Simulation summary

TlGeSe3 in P1 | DFT-r2SCAN | net spin moment: 0.00 Bohr magnetons per atom
TaNb₂Te₅ in Pnma | r2SCAN+rVV10 | net spin moment: 0.00 Bohr magnetons per atom